Calculated properties

formula & case & theory & remark & d$_{TS}$(Rh-O), breaking bond [Å] & absolute value of the transition-state imaginary frequency, frozen slab [1/cm] & Bader charge on the adsorbate in the transition state (net) [e] & ΔZPE‡ (forward) [eV] \\
\hline
reaction Rh(acac)(CO)$_2$* → Rh(CO)$_2$* + acac* on Rh(111) precovered with 6.4 CH$_3$ per nm² & 1.57 nm² cell, acac: acetylacetonate & rev-vdW-DF2 & DFT didn't follow the whole path & 2.80 & 76 & -0.78 & -0.04 \\